r2SCAN gives an arsenic substitutional on germanium adjacent to a nitrogen substitutional on oxygen in rutile GeO2 (ground-state configuration in each charge state) (remark: the supercell may bias an open shell's anisotropy; not checked against measurements) a slope of the formation energy with tensile biaxial strain in the (001) plane (charge +1, Fermi level at the valence band top) of -24 meV/% and a slope of the formation energy with tensile strain under uniaxial stress along [100] (charge +1, Fermi level at the valence band top) of -6 meV/%.
harmonic transition-state theory on rev-vdW-DF2 predicts that bond scission in SiH3CH3* giving SiH2CH3* + H* on Si-terminated tetragonal WSi2(112) after adsorption of an additional 14.5 Si atoms nm⁻² (simulation cell of 1.24 nm² in the surface plane) (remark: this method missed its lab check on clean surfaces' barriers; the surface itself rearranges; the layer rearranges into a lower form than its reference; an adsorbed state may be short-lived; the search may have missed a lower arrangement of the layer) has a log10 of the forward rate constant in s⁻¹ (200 °C) of 7.6, a log10 of the forward rate constant in s⁻¹ (300 °C) of 8.2 and a log10 of the forward rate constant in s⁻¹ (400 °C) of 8.6.
B3LYP-D4/C-PCM with no outer waters gives [Zr(C9H6NO)(OH)(H2O)4]²⁺(aq) (distorted pentagonal bipyramidal, singlet, ligand bound by 1 phenolic O and 1 ring N; ligand, in any protonation state: 8-hydroxyquinolinate) a highest harmonic wavenumber of 3874 cm-1.
HISS predicts that a near-interface O dangling bond bonded to two Al for a-Al2O3 on 1L-MoS2 (1.6 Å into the amorphous Al2O3 from interface 1, total charge 0, reaction: O-H + H′2 → O-H′ + HH′) (remark: one path at one site in one model; an end point may not be fully relaxed; not checked against measurements) has an energy of the transition state relative to the neutral passivated site alone and H2 in the gas of 1.69 eV and an energy of the final state relative to the neutral passivated site alone and H2 in the gas of 0.02 eV.
HSE06 on r²SCAN+rVV10 geometries gives Al0.75Sc0.25N in the flat-layer P6_3/mmc-type hexagonal structure (planarity imposed), cation sites 6.25% occupied by Hf and 2.08% vacant for charge neutrality (epitaxially strained to the (0001) plane of the wurtzite phase at -2% biaxial strain, single Al32Sc12Hf3N48 SQS) (remark: not checked against measurements) a highest filled level relative to the wurtzite film's (aligned at the anions) of 0.57 eV and a lowest empty level relative to the wurtzite film's (aligned at the anions) of -0.25 eV.
r²SCAN+rVV10 predicts that the band of the bend of GeH bonded to three Ge (8 modes per cell) at the reacting site before the step Ge-H* + Hf(NMe2)4 → Ge-Hf(NMe2)3* + HNMe2 on dimerized Ge(100) slab (2×1 reconstruction, one terminal H per dimer atom) (lateral cell size 1.3 nm²) (remark: not checked against measurements) has an infrared intensity (per cell, field normal to the surface) of 1.2 km/mol.
r2SCAN predicts that a Ga atom (bonded to 4 O; 2.75 Å from the defect) at an O vacancy holding two H (charge 0; as two H on metals; the missing O was bonded to 2 In and 2 Zn; nearest metals In at 2.0 Å, Zn at 2.0 Å, Zn at 2.2 Å, In at 2.7 Å and Ga at 3.3 Å) in InGaZnO4 (amorphous, quench rate = 3 K/ps) (remark: not checked against measurements; a learned potential made the glass; with the core hole its sign may differ) has an initial-state Ga 1s binding-energy shift (relative to its element's mean in the defect-free film) of 0.18 eV and an initial-state Ga 1s binding-energy shift (relative to the same atom without the defect) of -0.04 eV.
LAK on r²SCAN geometries predicts that SiGe (F-43m) with V replacing 3.12% of the Si atoms (7.3×10²⁰ cm⁻³) (ordered alloy supercell, periodic charge-neutral doping, pristine r2SCAN lattice constants, SOC not included) (remark: not checked against measurements) has a shift on doping of the lowest level into which the conduction band edge splits (majority spin) of 0.016 eV, a spectral weight of the lowest level into which the conduction band edge splits (majority spin) of 71 %, a shift on doping of the second-lowest level into which the conduction band edge splits (majority spin) of 0.172 eV, a spectral weight of the second-lowest level into which the conduction band edge splits (majority spin) of 8 %, a shift on doping of the third-lowest level into which the conduction band edge splits (majority spin) of 0.423 eV and a spectral weight of the third-lowest level into which the conduction band edge splits (majority spin) of 13 %.
one-shot HSE06 on r²SCAN+rVV10 orbitals and geometries gives a substrate-free HfO2 film 8 cation layers thick, cut parallel to the (112) plane of the tetragonal P42/nmc crystal (indexing cell 3.6 Å × 3.6 Å × 5.2 Å, HF uptake of 3 per 36 Å² per side) (remark: not checked against measurements; the bare film is only metastable; it may have no barrier to the lower form; only metastable) an energy change from the bare film (per HF taken up, negative if favorable) of -2.016 eV.
r2SCAN gives the C vacancy at the Si core of the basal 90° Shockley partial in hexagonal CSi (space group P6_3mc) (4H polytype, Burgers vector 1/3⟨1-100⟩, line along ⟨11-20⟩, glide plane (0001), core structure: glide set, with the single-period reconstruction, one defect per 12.3 Å of line) a distance of its best site from the core's centre (charge 0) of 2.0 Å and an excess Voronoi volume of its best site in the clean core (charge 0) of -0.3 %.
one-shot HSE06 on r²SCAN+rVV10 orbitals and geometries predicts that a slab model of the orthorhombic Pca21 ZrO2 (011) surface (free-standing, 8 cation layers) (P ∥ c, 1 H2O(ads) per face and 1 H⁺ transferred (+ face → − face) per 38 Å² cell) (remark: not checked against measurements; the bare film is only metastable) has an energy change from the bare film (per cell, taking up H2O, negative if favorable) of -3.868 eV.
r2SCAN gives a gallium substitutional on silicon adjacent to an interstitial lithium atom in low quartz (O2Si) (charge 0, atom: Ga with 4 O at 1.78 to 1.86 Å, part of the defect) a Bader charge of Ga (ground state) of 1.99 e.